We ran r2SCAN on the La$_5$Ru$_2$(100) surface in C2/c and found that its E$_{surf}$ is 0.7 J/m².